* Ir (space group Fm-3m), ledge along [001] on the (110)-oriented surface, 9-fold coordinated Ir atom (neighbors within 3.25 Å) on the stepped (320) surface with 6.8 Å wide terraces and unreconstructed single-layer steps: GGA-PBEsol outward displacement from the bulk position normal to the vicinal surface -0.05 Å, average bond length change relative to bulk -0.8 %, centre of the occupied d band (ε_d − E_F) -3.20 eV
* pristine TiN(100), surface Ti atom (bonded to H and 5 N; 0.1 Å below the adsorbate-free surface's top heavy atom; one of 3 alike) beside the adsorbed product of the step SiH3* → SiH2* + H* (earlier: SiH3(NiPr2) dissociates at its bond to NiPr2), adsorbed at a surface density of 0.86 × 10¹⁴ per cm²: RPBE ΔSCF on r²SCAN+rVV10 geometries (remark: its lab check passed, but had no case like this; the product may have lower forms) Ti 2p3/2 relative binding energy (substrate line set to zero) 0.05 eV
* ZnS(110) (B3 structure) with a partially dissociated H2S layer (1:1 with surface Zn, one-third present as SH + H), band of the wag of SH2 bonded to Zn (the 3rd highest in wavenumber of 3 such; one mode per cell) at the reacting site after the step S-H* + MoO2Cl2 → S-MoO2Cl* + HCl, slab model with a cell area of 1.2 nm²: GGA-PBEsol (remark: not checked against measurements; the product may have lower forms; rough, from few k-points) IR intensity per cell summed over both in-plane directions 15 km/mol
* A-La2O3, Hf_La-V_La, ground-state structure at each charge state q: DD-r²SCAN (remark: not checked against measurements) (2-/3-) level relative to the valence band maximum 5.53 eV, pressure coefficient of the (-2/-3) transition level relative to the valence band maximum 0 meV/GPa, pressure dependence of the (-2/-3) level depth below E_C, d(E_C − E_T)/dP 3 meV/GPa
* polar orthorhombic Hf0.25Zr0.75O2 with Ti substituting for 6.25% of the cations, no applied stress, one SQS realization with cell contents Zr23Hf7Ti2O64: r²SCAN+rVV10 density 6.935 g cm⁻³, effective polar phonon frequency 296 cm-1
* tmeda adsorbed on Al-terminated NiAl(100), tmeda: tetramethylethylenediamine: detailed balance with unit sticking on optB88-vdW//rev-vdW-DF2 (remark: the same calculation in rev-vdW-DF2 missed its lab check on binding energies) log10 of the rate constant for desorption in s⁻¹ at 200 °C 1.0, log10 of the rate constant for desorption in s⁻¹ at 300 °C 4.1, log10 of the rate constant for desorption in s⁻¹ at 400 °C 6.3
* Zn substituting for Hf near the a-HfO2/a-InGaZnO4 interface, a-HfO2 side, 2.6 Å from interface 2, site with 6 O nearest neighbors: HISS (remark: one site in one model; the glass itself may hold the carrier; includes a wider rearrangement of the stack; involves a charge at which the stack's own anions bond to each other; not converged with the cell's size; the same calculation in HSE06 missed its lab check) +2/+1 CTL referenced to the VBM of amorphous InGaZnO4 0.91 eV
* anatase TiO2 (I41/amd) with Cl at 3.12% of the O positions and a dopant density of 1.8 × 10²¹ /cm³, periodic charge-neutral dopants, lattice of the undoped crystal from r2SCAN, site point group m, no spin-orbit coupling: r²SCAN (remark: the same calculation in HSE06 missed its lab check) calculated dopant-induced band-gap change ΔE_g between host-derived band edges 0.199 eV
* non-crystalline In-Ga oxide of metal composition In:Ga = 1:5, O atom (neighbours Ga at 1.81 Å (which has 4 O), Ga at 1.85 Å (4 O), Ga at 1.97 Å (5 O)), defect-free quenched configuration #1, spectral broadening 1 eV, measured ZnO peak used as the energy calibration standard: LAK with a full core hole on r²SCAN geometries (remark: such values missed their lab check; a learned potential made the glass) O K-edge absorption onset at a cross section of 0.25 Mb 532.98 eV, absorption-weighted mean photon energy ⟨E⟩ at the O K edge from 528 to 548 eV 538.71 eV, O K-edge NEXAFS peak position (1st of 2) 535.0 eV, O K-edge absorption peak energy (2nd of 2 peaks) 545.0 eV
* alpha-quartz SiO2 (space group P3_221), Hf_Si-P_Si, charge 0, spin 1/2, about C1 symmetry, nucleus: Si with 4 O at 1.61 to 1.62 Å, 3.04 Å from the atom with the most spin: PBEsol on HSE06 geometries (remark: this charge is never the stable one) atomic spin population (Voronoi partitioning) 0.015 electrons
* BAs (F-43m) with Se on 1.56% of the As sites (5.7×10²⁰ cm⁻³), periodic array of neutral dopants, at the undoped r2SCAN lattice, no spin-orbit coupling: HSE06 on r²SCAN geometries (remark: this method missed its lab check) rigid-band conductivity effective mass of the pure host at the same free-electron density 0.325 mₑ, unscreened intraband plasma energy ħω_p of the dopant-free host with the Fermi level rigidly shifted to the same electron density 1.56 eV
* initially bare Pd(111), after adsorbing 3.8 Cl per nm², reaction Cl(g) → Cl(surface), 0.79 nm² cell: r²SCAN+rVV10 (remark: this method missed its lab check; its electronic state is in doubt; r2SCAN+rVV10's magnetism here may be an artefact) cumulative average reaction energy up to this coverage, starting from zero -3.42 eV
* decomposition of adsorbed TaBr5 to adsorbed TaBr4 and adsorbed Br on silicon-terminated TaSi2(10-12) with 11.8 preadsorbed silicon atoms per square nanometer, periodic surface cell of 1.53 square nanometres: optB88-vdW//rev-vdW-DF2 (remark: the same calculation in rev-vdW-DF2 missed its lab check on clean surfaces' barriers; the top lies below the separated reactants or products) activation energy from the adsorbed reactant -0.01 eV, E_TS − E(gas-phase reactant) -1.52 eV
* otherwise H-terminated Ge(001)-(2×1), reaction Ge2H6(g) → GeH3* + GeH3* (dissociative adsorption; GeH3 goes to the Ge atom and GeH3 to the Ga atom) at the two atoms of one dimer (bare Ge and bare Ga), 2.56 nm² simulation cell: HSE06-D3(BJ)//r²SCAN+rVV10 with a ωB97M-V cluster correction (remark: not checked against measurements) energy of adsorption before reaction, with negative values for bound states -0.66 eV
* W (space group Pm-3n), A15 structure, in shear on (001) along [110], other stresses relaxed: RPBE (remark: not checked against measurements; in r2SCAN an instability sets in before the peak) shear strain (engineering) at peak stress 42 %
* Ga2O3 with an amorphous structure, O atom (bonded to 3 Ga; 3.86 Å from the defect) at interstitial H (charge -1; as a hydroxyl; nearest metals Ga at 2.3 Å, Ga at 2.3 Å, Ga at 2.4 Å, Ga at 2.5 Å and Ga at 2.9 Å): r²SCAN (remark: not checked against measurements; a learned potential made the glass; metals trap two of the electrons; includes a lasting rearrangement of the glass; without the cell's charged background, about 0.2 eV higher per unit of positive charge; with the core hole its sign may differ) initial-state oxygen 1s core-electron binding energy minus its mean value in the film without defects -0.12 eV, change in the atom's initial-state O 1s binding energy on introducing the defect 0.07 eV